Calculated properties

## a-InGaZnO4 at a low density of 5.53 g/cm³, O atom (bonded to 2 Ga; 3.89 Å from the defect) at interstitial H (charge -1; as H on metal; nearest metals Zn at 1.7 Å, In at 1.9 Å, Ga at 3.1 Å, Ga at 3.4 Å and Zn at 3.4 Å)
DFT-r2SCAN results
remark: such values missed their lab check; a learned potential made the glass; usually not the lowest form at this charge
¹⁷O C_Q: 4.95 MHz
electric-field-gradient (EFG) asymmetry η: 0.89